α-cristobalite SiO₂(101) slab bearing 4.9 single silanols (≡Si-OH) per square nanometer of surface, band of the antisymmetric deformation of CH3 bonded to N (mixed with the antisymmetric deformation of CH3 bonded to C; 4 modes per cell) at the reacting site after the step O-H* + Mo(NtBu)2(NMe2)2 → O-Mo(NtBu)2(NMe2)* + HNMe2, 1.6 nm² cell by rev-vdW-DF2 (remark: such values missed their lab check in r2SCAN+rVV10; the product may have lower forms) → harmonic freq. (intensity-weighted avg.) 1433 cm^-1
H-terminated Si(111) (one H per surface Si atom), band of the symmetric C-H stretch of CH3 bonded to C (3 modes per cell) at the reacting site after the step Si-H* + Hf(NEtMe)4 → Si-Hf(NEtMe)3* + HNEtMe, 1.2 nm² cell by r2SCAN+rVV10 (remark: the product may have lower forms) → harmonic freq. (intensity-weighted avg.) 3010 cm^-1, Morse estimate of the anharmonic vibrational wave number 2881 cm^-1, harmonic wavenumber after deuteration (H → D) 2163 cm^-1
β-Si3N4(0001) with 6.0 NH2 and 6.0 NH per nm², band of the N-H stretch of hydrogen-bonded NH bonded to Hf and Si (one mode per cell) at the reacting site after the step N-H* + HfCp(NMe2)3 → N-Hf(C5H5)(NMe2)2* + HNMe2, 1.5 nm² cell by rev-vdW-DF2 (remark: such values missed their lab check in r2SCAN+rVV10; the product may have lower forms) → harmonic normal-mode frequency 3228 cm^-1